Computed values

the dissociation of adsorbed CHCHCHCHCHO into adsorbed CHCHCHCHCO and H on Pt(111) was studied in RPBE//rev-vdW-DF2, where its reaction barrier measured from the adsorbed reactant equals 0.60 eV.
Fe 5-atom cluster supported on TiN(111) with a complete O layer occupying the next layer of N sites (lowest-energy structure found, unreacted with the surface) was studied in RPBE (remark: the same calculation in r2SCAN+rVV10 missed its lab check; a larger cell may hold a lower, longer shape; an idealized termination), where its cluster binding energy per atom vs. separated adatoms on the surface (positive = bound) equals 0.28 eV, its detachment energy of one atom to an isolated adatom equals 0.51 eV, its E$_{f}$/atom, referenced to the bulk metal equals 1.69 eV and its mean adsorption energy per atom relative to free atoms (positive = exothermic) equals 2.58 eV.
Within RPBE on r2SCAN geometries, the recoil ejection of SiHBr2 from the surface of clean Si(100)-p(2×2) buckled-dimer surface after addition of 6.8 HBr per nm² (1.18 nm² cell, 0 K, initial velocity along the outward normal given to the whole SiHBr$_{2}$ unit, which is anchored by 1 Si-Si bond and whose Si sits 1.29 Å below the top atom) (remark: the same calculation in r2SCAN missed its lab check on differences between elements' cohesive energies) is found to have a neutral SiHBr$_{2}$ removal energy at frozen geometry of 1.93 eV.
Within LAK on r2SCAN geometries, an O atom (bonded to 3 Ga; 2.60 Å from the defect) at an O vacancy (charge +2; the missing O was bonded to 3 Ga; nearest metals Ga at 1.8 Å, Ga at 1.9 Å, Ga at 2.6 Å, Ga at 3.2 Å and Ga at 3.3 Å) in amorphous Ga-Zn mixed oxide with a molar Ga-to-Zn ratio of 5:1 (remark: such values missed their lab check; a learned potential made the glass; includes a lasting rearrangement of the glass) is found to have a ¹⁷O quadrupole coupling C_Q (eQV_zz/h) of 5.32 MHz.
Within r2SCAN+rVV10, a surface Ga atom (bonded to 4 N, and to Al of the adsorbate; 1.1 Å below the adsorbate-free surface's top heavy atom) beside reacted AlMe3 (split into CH3Al (on Ga and N) and 2 × CH3 (on Ga)) on bare GaN(10-10) (coverage 1.01 per nm²) (remark: other products may be lower) is found to have a smallest bonded Ga–N distance of 1.86 Å, a longest Ga–N bond length of 1.95 Å and a distance from surface Ga to the bonded Al atom of the adsorbate of 2.46 Å.
Within harmonic transition-state theory on r2SCAN+rVV10//rev-vdW-DF2, (CH$_{3}$)$_{3}$CNH$_{2}$* → (CH$_{3}$)$_{3}$CNH* + H* on acac-precovered Mo(110) (2.3 acac/nm²) (1.75 nm² cell, acac: acetylacetonate) (remark: the same calculation in rev-vdW-DF2 missed its lab check on clean surfaces' barriers; the layer has a lower arrangement that the search missed; the barrier may be too high, as the path starts above the reactants' lowest state; may be too fast, as any rise to the separated fragments isn't counted) is found to have a log10 k$_{fwd}$ (s⁻¹) at 200 °C of 3.4, a log10 k$_{fwd}$ (s⁻¹) at 300 °C of 5.1 and a log10 k$_{fwd}$ (s⁻¹) at 400 °C of 6.3.
A W$_\text{Hf}$ center in ferroelectric orthorhombic hafnium oxide (spin-polarized, total moment 0 μB at charge state +2 and 1 μB at charge state +1) was studied in DD-r2SCAN (remark: such barriers missed their lab check, and real ones can be far lower), where its Marcus activation energy for electron capture by the defect in charge state +2 equals 1.62 eV, its hole capture barrier E$_{b}$ (classical, CCD, initial charge state q = +1) equals 1.54 eV and its nonradiative hole capture barrier in the Marcus approximation, charge state +1 before capture equals 1.29 eV.
the dissociation of adsorbed Al(CH$_{3}$)$_{2}$Cl into adsorbed Al(CH$_{3}$)Cl and CH$_{3}$ on the Al/Sc-terminated Al$_{3}$Sc(111) surface bearing 4.3 N(CH$_{3}$)$_{2}$ per nm² (A = 1.16 nm²) was studied in RPBE//rev-vdW-DF2 (remark: the surface itself rearranges; the layer rearranges into a higher form than its reference, and a lower one may exist; an adsorbed state may be short-lived; the saddle has no imaginary mode on a rigid slab; the reactant is unbound in this method, so this means little), where its reaction barrier measured from the adsorbed reactant equals 2.86 eV.